formula	symmetry	case	theory	remark	result
NaLi2PO4	Pnma	electrons	HSE06 + SOC	-	Seebeck coefficient (1e+18 cm⁻³ doping, 900 K) -565 μV/K; Seebeck coefficient (1e+19 cm⁻³ doping, 900 K) -368 μV/K; Seebeck coefficient (1e+20 cm⁻³ doping, 900 K) -181 μV/K
Ca2ZnMoO6	P21/c	holes	HSE06 + SOC	-	maximum PF/τ at 300 K 33 ×10¹⁰ W/(m K² s); maximum PF/τ at 600 K 41 ×10¹⁰ W/(m K² s); maximum PF/τ at 900 K 41 ×10¹⁰ W/(m K² s)
Ti3SnO8	P2	-	DFT-r2SCAN	-	maximum e_33 over all directions 2.04 C/m²; longitudinal piezoelectric d constant maximised over direction 9.7 pC/N; maximum shear piezoelectric coefficient d 24.2 pC/N; abs(d_h) 3.8 pC/N; maximum longitudinal piezoelectric voltage coefficient 24.9 mV m/N; max. coupling kt² 3.3 %
C12A7:e- (Ca6Al7O16)	#220	-	DFT-r2SCAN	-	centroid of the Ca-projected phonon DOS 205 cm-1; centroid of the Al-projected phonon DOS 483 cm-1; centroid of the O-projected phonon DOS 450 cm-1
Hg2CdO2(SeO4)	#2	-	DFT-r2SCAN	without LO-TO splitting	top zone-centre optical mode 883 cm-1
Cr2Se3S	#156	-	r²SCAN+rVV10	-	centroid of the Cr-projected phonon DOS 254 cm-1; centroid of the Se-projected phonon DOS 159 cm-1; centroid of the S-projected phonon DOS 266 cm-1
1T-zirconium(IV) selenide	-	hole-type charge carriers	HSE06 + SOC	-	Seebeck coefficient (1e+18 cm⁻³ doping, 300 K) 475 μV/K; Seebeck coefficient (1e+19 cm⁻³ doping, 300 K) 282 μV/K; Seebeck coefficient (1e+20 cm⁻³ doping, 300 K) 116 μV/K; Seebeck coefficient (1e+21 cm⁻³ doping, 300 K) 30 μV/K
LiMgAsO4	Pnma	electrons	HSE06 + SOC	-	Seebeck coefficient (1e+18 cm⁻³ doping, 300 K) -402 μV/K; Seebeck coefficient (1e+19 cm⁻³ doping, 300 K) -212 μV/K; Seebeck coefficient (1e+20 cm⁻³ doping, 300 K) -68 μV/K